Calculated properties

We ran LAK on Sc2HfWO (P4/mmm) and found that its average DOS within approximately ±0.2 eV of the Fermi level is 0.458 states/eV per atom.